Simulation summary

When Zr2BeAl3 (space group P63/mmc) is calculated with linear response in r2SCAN, the electron-phonon coupling λ is 0.17.

When the La-Y-Al compound LaY2Al9 (space group R-3m, #166) is calculated with linear response in r2SCAN, the electron-phonon coupling λ is 0.36.